Computed values

compound & symmetry & method & formation energy from the elements [eV/atom] \\
\hline
cubic ZnCr$_2$Se$_4$ & Fd$\bar{3}$m, No. 227 & PBE0 & -0.9 \\